Calculated properties

HSE06 hybrid DFT run on LaPt₃Ga₄ (P4/mmm) (remark: without LO-TO splitting) finished: highest Γ-point phonon frequency = 202 cm⁻¹